r2SCAN (VASP) run on silicon carbide (P63mc), Pb on Si's site at the double Shockley stacking fault (6,2) on (0001), 4H polytype, Zhdanov numbers counted towards the Si face, charge 0 finished: relaxation volume far from the fault = 12.4 Å^3